Simulation summary

a-InGaZnO₄ at a low density of 5.53 g/cm³, O atom (neighbours Ga at 1.83 Å (which has 3 O), In at 2.18 Å (5 O), In at 2.19 Å (5 O); 2.8 Å from the defect) at an O vacancy holding one H (charge 0; as H on metal; the missing O was bonded to 1 In and 2 Ga; nearest metals Ga at 1.6 Å, In at 2.1 Å, Ga at 2.4 Å, In at 3.5 Å and Zn at 3.5 Å) | LAK on r2SCAN geometries (remark: a learned potential made the glass; this form is never the stable one in HSE06) | integrated s spin density within the atom's PAW sphere: 0.010 electrons | l = 1 projected spin population in the atom's PAW augmentation sphere: 0.146 electrons